A neutral missing Cd atom (next to 1 S and 3 Se) in Zn3Cd3TeS3Se2 in #8 (pure-element reservoirs, 36-atom supercell) was studied in r²SCAN, where its formation energy equals 3.65 eV.
Neutral Ge on the Si site (site 8 of 9) in SnGe4Si9 in #160 (pure-element reservoirs, 42-atom supercell) was studied in SevenNet-0 (machine-learned potential), where its formation energy equals -0.01 eV.
Within DFT-LDA, the neutral Cu interstitial in Sn3TaS8 in #10 (pure-element reservoirs, 24-atom supercell) (remark: doubtful: it includes the strain energy of another functional's geometry) is found to have a formation energy of -0.34 eV.
Within GGA-PBEsol, the neutral B interstitial in Au3Pd2La2 in #12 (pure-element reservoirs, 28-atom supercell) is found to have a formation energy of 1.49 eV.
Within MACE-MPA-0 (machine-learned potential), neutral C on the Si site (next to 1 C) in GeSi4C in #44 (pure-element reservoirs, 30-atom supercell) is found to have a formation energy of 1.35 eV.
A neutral Si vacancy (site 2 of 4) in Ge5Si2 in Cm (42-atom cell, Ge-rich) was studied in GGA-PBEsol (remark: doubtful), where its formation energy equals 2.43 eV.
Within BLYP, neutral Pt on the Nb site (8-fold site) in Pt3Nb5O in #193 (pure-element reservoirs, 36-atom supercell) (remark: doubtful: it includes the strain energy of another functional's geometry) is found to have a formation energy of 0.30 eV.
Within MS2, a neutral Pb vacancy (site 2 of 3) in Mg2Pb3S3Se2 in Cm (30-atom cell, from the pure elements) (remark: doubtful: it includes the strain energy of another functional's geometry) is found to have a formation energy of 2.05 eV.
Within PET-OMat-S (machine-learned potential), a neutral Sn interstitial in SnPdS in #29 (pure-element reservoirs, 24-atom supercell) is found to have a formation energy of 3.13 eV.
Within r²SCAN, a neutral missing Sb atom in Ag3K3Sb2 in #166 (pure-element reservoirs, 32-atom supercell) is found to have a formation energy of 2.76 eV.
A neutral missing As atom in PtLa8As3Te4 in #166 (pure-element reservoirs, 32-atom supercell) was studied in HSE (remark: doubtful: it includes the strain energy of another functional's geometry), where its formation energy equals 4.22 eV.
A neutral missing Te atom (next to 3 Cu and 1 V) in VTaCu6Te8 in #115 (pure-element reservoirs, 32-atom supercell) was studied in HSE (remark: doubtful: it includes the strain energy of another functional's geometry), where its formation energy equals 2.87 eV.
A neutral missing Cs atom in PtRbCsC2 in #156 (pure-element reservoirs, 30-atom supercell) was studied in GGA-PBEsol, where its formation energy equals 1.87 eV.
Within DFT-LDA, a neutral missing Ge atom (site 1 of 3) in ordered Sn0.4Ge0.6S0.2Se0.8 in #8 (pure-element reservoirs, 30-atom supercell) (remark: doubtful: it includes the strain energy of another functional's geometry) is found to have a formation energy of 0.56 eV.
Within HSE, a neutral missing O atom in Ru2CaO6 in #162 (pure-element reservoirs, 27-atom supercell) (remark: doubtful: the cells may be in different spin or electronic states, so their differences needn't come from the stated change) is found to have a formation energy of -2.56 eV.
Within r²SCAN, a neutral Cu-on-Al antisite (next to 9 Al and 3 Cu) in TiCuAl2 in P1 (36-atom cell, from the pure elements) is found to have a formation energy of 0.30 eV.